{"compound": "gas-phase dissociation InMe2(SiMe3)⁻ → InMe(SiMe3)⁻ + CH3", "method": "ωB97M-V//ωB97X-D3(BJ)", "remark": "not checked against measurements", "dissociation energy at 0 K [eV]": 1.83}
{"compound": "rutile GeO2", "space_group": "P42/mnm", "system": "Al on Ge's site, charge 0, spin 1/2, about Cs symmetry, nucleus: Ge with 6 O at 1.83 to 1.98 Å, 1.98 Å from the atom with the most spin", "method": "r2SCAN on HSE06 geometries", "quadrupole coupling eQVzz/h of ⁷³Ge [MHz]": 18.3, "net spin on the atom (in its Voronoi cell) [electrons]": -0.007}
{"compound": "InGaZnO₄ (amorphous, quench rate = 270 K/ps)", "system": "Ga atom (bonded to 4 O at 1.82 to 1.90 Å), defect-free, melt-quenched sample 1", "method": "HSE06 on r2SCAN geometries", "remark": "such values missed their lab check; a learned potential made the glass", "quadrupole coupling C_Q of ⁷¹Ga [MHz]": 15.8}
{"compound": "amorphous In-Ga-Zn-O (In:Ga:Zn = 1:1:2)", "system": "Ga atom (bonded to 4 O; 3.27 Å from the defect) at interstitial H (charge -1; as H on metal; nearest metals Zn at 1.7 Å, In at 1.9 Å, Zn at 3.2 Å, Ga at 3.3 Å and Ga at 3.3 Å)", "method": "LAK on r2SCAN geometries", "remark": "such values missed their lab check; a learned potential made the glass; usually not the lowest form at this charge", "quadrupole coupling C_Q of ⁷¹Ga [MHz]": -8.0}
{"compound": "amorphous Al₂O₃ with 7.2 OH per 100 Å² of surface", "system": "reaction O-H* + WF6 → O-WF5* + HF, slab cell with a surface area of 1.11 nm²", "method": "ωB97M-V//r2SCAN+rVV10", "remark": "not checked against measurements; one patch of a glass that a learned potential made; other bonds change too; the slab has a lower form", "reaction energy (from the separated reactants to the adsorbed products) [eV]": -0.99, "reaction energy (from the separated reactants to the separated products) [eV]": -0.31, "desorption energy of the gaseous product [eV]": 0.69}
{"compound": "Ru(acac)2(CO)2 adsorbed on Ru(10-15)", "system": "acac: acetylacetonate", "method": "detailed balance with unit sticking on rev-vdW-DF2", "remark": "this method missed its lab check on binding energies; some starts fell apart, so it may be short-lived", "log10 of the desorption rate constant in s⁻¹ (200 °C)": -15.2, "log10 of the desorption rate constant in s⁻¹ (300 °C)": -8.8, "log10 of the desorption rate constant in s⁻¹ (400 °C)": -4.4}
{"compound": "monoclinic P21/c ZrO₂ with 3.12% cation-site Ca doping and 1.56% of O sites vacant for charge compensation", "system": "epitaxially strained to the (001) plane of the polar phase at +3% biaxial strain, in its own lowest-energy orientation, single Zr₃₁CaO₆₃ SQS", "method": "r2SCAN+rVV10", "mean Bader charge of Ca [e]": 1.57, "mean Bader charge of Zr [e]": 2.68, "mean Bader charge of O [e]": -1.34}
{"compound": "polar orthorhombic (Pca21) Hf0.5Zr0.5O2 with La on 3.12% of the cation sites, Y on 3.12% of the cation sites and compensating vacancies on 1.56% of the O sites", "system": "stress-free, one quasi-random Hf15Zr15LaYO63 cell, uniform polarization reversal through the tetragonal structure", "method": "r2SCAN+rVV10", "remark": "this method missed its lab check; real films switch at far lower fields", "intrinsic coercive field from the path's steepest slope (forward) [MV/cm]": 10.7, "intrinsic coercive field from the path's steepest slope (backward) [MV/cm]": 7.8}
{"compound": "adsorbate-free Si(001)-(2×1)", "system": "reaction Si2H6(g) → SiH3* + SiH3* (dissociative adsorption; the two halves go to the two atoms of one dimer) at whichever two nearby dimer atoms give the lowest path (bare Si and bare Si), lateral cell area of 2.36 nm²", "method": "rev-vdW-DF2//r2SCAN+rVV10", "remark": "r2SCAN+rVV10 missed its lab check on barriers; a lower path may exist", "activation barrier (from the adsorbed state) [eV]": 0.68, "transition-state energy (relative to the separated reactants) [eV]": 0.08, "reverse barrier [eV]": 2.44, "overall barrier (largest rise from any state to a later one) [eV]": 0.68}
{"compound": "bare Mo(110)", "system": "reaction Mo(NtBu)2(NMe2)2 → Mo(NtBu)(NMe2)2* + NtBu* (Mo(NtBu)2(NMe2)2 = bis(tert-butylimido)bis(dimethylamido)molybdenum) at a full inhibitor layer of butanal (bound by butanal → C4H7O* + ½ H2; 5.9 per nm²), 1.54 nm² cell, gas at 10 Pa", "method": "transition-state theory on r2SCAN+rVV10", "remark": "not checked against measurements; a structure isn't fully relaxed; a surface atom is drawn up, over an unknown barrier; from a constrained structure, not a true saddle; its electronic state is in doubt; the final products' energy is unknown; the inhibitors move aside, over an unknown barrier; with estimated vibrations", "log10 of the net rate per site in s⁻¹, ignoring competing reactions (150 °C)": -70.6, "log10 of the net rate per site in s⁻¹, ignoring competing reactions (250 °C)": -58.3, "log10 of the net rate per site in s⁻¹, ignoring competing reactions (350 °C)": -50.0}
{"compound": "Co (0001), bare", "system": "reaction Hf(NMe2)4 → C8H23HfN4* + H* (by C-H scission; Hf(NMe2)4 = tetrakis(dimethylamido)hafnium) at a full inhibitor layer of acetic acid (bound by AcOH → C2H3O2* + ½ H2; 6.8 per nm²), slab cell with a surface area of 1.47 nm²", "method": "r2SCAN+rVV10", "remark": "not checked against measurements; a product has no bond to the surface, and might desorb; the inhibitors move aside, over an unknown barrier", "reaction energy (from the separated reactants to the adsorbed products) [eV]": 0.73}
{"compound": "InAs (space group F-43m) doped with 2.8×10²⁰ cm⁻³ Si occupying 1.56% of the In sublattice", "system": "regular array of uncharged dopant atoms, r2SCAN+rVV10-optimized cell of the undoped host, spin-orbit effects omitted", "method": "r2SCAN", "remark": "not checked against measurements", "shift of the valence band edge on doping (aligned at the host's cores) [eV]": -0.025, "spectral weight kept by the valence band edge [%]": 98, "share of the valence band edge on Si [%]": 0.1, "shift of the conduction band edge on doping (aligned at the host's cores) [eV]": -0.068, "spectral weight kept by the conduction band edge [%]": 97, "share of the conduction band edge on Si [%]": 1.2}